Calculated properties

Suzuki phase Li₆MgBr₈ by DFT (r2SCAN) => average volume per atom 22.0 Å3/atom